Calculated properties

a-InGaZnO4, O atom (bonded to 3 In and 1 Zn; to 3 In without the defect; 3.97 Å from the defect) at interstitial H (charge +1; as a hydroxyl; nearest metals Ga at 2.4 Å, Zn at 2.4 Å, Zn at 2.5 Å, Zn at 2.8 Å and Ga at 2.9 Å) by r²SCAN (remark: not checked against measurements; a learned potential made the glass; without the cell's charged background, about 0.2 eV higher per unit of positive charge; with the core hole its sign may differ) → initial-state contribution to the O 1s binding energy shift from the average over O atoms in the defect-free film -0.07 eV, initial-state O 1s core-level binding energy shift relative to the same atom in the defect-free structure 0.21 eV